Calculated properties

crystal & symmetry & method & result \\
\hline
Cu$_{2}$CdSiS$_{4}$ & Pmn2$_{1}$ & r2SCAN & band gap pressure coefficient 55.2 meV/GPa; computed slope of E$_{g}$ versus the natural logarithm of volume -4.42 eV; computed direct-gap volume deformation potential a$_{V}$ -4.42 eV; bulk modulus −V(∂P/∂V) 80.2 GPa \\
C7H12Ag3N3O6S & P-1 & r2SCAN+rVV10 & band gap pressure coefficient -71.6 meV/GPa; computed slope of E$_{g}$ versus the natural logarithm of volume 2.05 eV; computed direct-gap volume deformation potential a$_{V}$ 1.77 eV; bulk modulus −V(∂P/∂V) 28.6 GPa \\
Rb3Cr(O2)4 & I-42m & r2SCAN & band gap pressure coefficient 10.2 meV/GPa; computed slope of E$_{g}$ versus the natural logarithm of volume -0.36 eV; computed direct-gap volume deformation potential a$_{V}$ -1.07 eV; volume scaling exponent of the magnetic moment 0.28; bulk modulus −V(∂P/∂V) 35.5 GPa \\
Na$_{2}$Ca$_{3}$Si$_{3}$O$_{10}$ & C2/c & r2SCAN & band gap pressure coefficient 74.4 meV/GPa; computed slope of E$_{g}$ versus the natural logarithm of volume -5.64 eV; computed direct-gap volume deformation potential a$_{V}$ -5.22 eV; bulk modulus −V(∂P/∂V) 75.8 GPa \\
Mg$_{2}$SiSe$_{4}$ & I$\bar{4}$2m & r2SCAN+rVV10 & band gap pressure coefficient -14.8 meV/GPa; computed slope of E$_{g}$ versus the natural logarithm of volume 0.49 eV; bulk modulus −V(∂P/∂V) 33.4 GPa \\
CeZnAsN & R$\bar{3}$m & r2SCAN & band gap pressure coefficient 21.1 meV/GPa; computed slope of E$_{g}$ versus the natural logarithm of volume -1.99 eV; computed direct-gap volume deformation potential a$_{V}$ -2.31 eV; bulk modulus −V(∂P/∂V) 94.2 GPa \\
SrCa4O5 & C2/m & r2SCAN & band gap pressure coefficient -3.9 meV/GPa; computed slope of E$_{g}$ versus the natural logarithm of volume 0.43 eV; computed direct-gap volume deformation potential a$_{V}$ 0.80 eV; bulk modulus −V(∂P/∂V) 110 GPa \\
BaSeS & Cmcm & r2SCAN+rVV10 & band gap pressure coefficient -89.8 meV/GPa; computed slope of E$_{g}$ versus the natural logarithm of volume 2.72 eV; bulk modulus −V(∂P/∂V) 30.3 GPa \\
Ba$_{2}$Cu(BO$_{3}$)$_{2}$ & C2/m & r2SCAN & band gap pressure coefficient 11.8 meV/GPa; computed slope of E$_{g}$ versus the natural logarithm of volume -0.66 eV; computed direct-gap volume deformation potential a$_{V}$ -0.59 eV; volume scaling exponent of the magnetic moment -0.02; bulk modulus −V(∂P/∂V) 56.2 GPa \\
Cs$_{3}$TiBr$_{6}$ & C2/c & r2SCAN+U+rVV10 & band gap pressure coefficient -16.2 meV/GPa; computed slope of E$_{g}$ versus the natural logarithm of volume 0.14 eV; computed direct-gap volume deformation potential a$_{V}$ -0.08 eV; volume scaling exponent of the magnetic moment 0.03; bulk modulus −V(∂P/∂V) 8.8 GPa \\
Sr2ScAsO6 & Fm-3m & r2SCAN & band gap pressure coefficient 52.1 meV/GPa; computed slope of E$_{g}$ versus the natural logarithm of volume -8.99 eV; computed direct-gap volume deformation potential a$_{V}$ -9.14 eV; bulk modulus −V(∂P/∂V) 172 GPa \\
Fr2YbBr4 & I4/mmm & r2SCAN+rVV10 & band gap pressure coefficient 107 meV/GPa; computed slope of E$_{g}$ versus the natural logarithm of volume -2.00 eV; computed direct-gap volume deformation potential a$_{V}$ -2.00 eV; bulk modulus −V(∂P/∂V) 18.7 GPa \\